First-principles data

SnW3(PO4)6 in P1 by r2SCAN+U -> net spin moment with SOC 3.86 μB per formula unit
LaIn2GaBr6 in R3 by r2SCAN+rVV10 -> Ga quadrupolar coupling constant C_Q (absolute value) 5.61 MHz, max. NQR freq. (Ga) 2.80 MHz